First-principles data

antimony selenide (P31m) by optB86b-vdW => net moment 0.00 μB per atom
NbCu2 (I4/mmm) by r²SCAN => net moment 0.00 μB per atom
HfTi2N4 (Pnma) by r²SCAN => net moment 0.00 μB per atom
SrSc2O2 (C2/m) by r²SCAN => net moment 0.00 μB per atom
Mn4Pt2Si (Pmmm) by r²SCAN => net moment 0.00 μB per atom
SrV3NSe4 (Pmmn) by r2SCAN+rVV10 => net moment 0.00 μB per atom
gallium antimonide (R-3m) by r2SCAN+rVV10 => net moment 0.00 μB per atom
B1 thulium antimonide by r²SCAN (remark: 4f moments left out) => net moment 0.00 μB per atom
phosphorus triiodide (P63) by r2SCAN+rVV10 => net moment 0.00 μB per atom
BaTeO2(SO4) (P212121) by r²SCAN => net moment 0.00 μB per atom
ZrNiCu2 (Cm) by r²SCAN => net moment 0.00 μB per atom
Bi2NbO5 (P21/c) by r2SCAN+rVV10 => net moment 0.00 μB per atom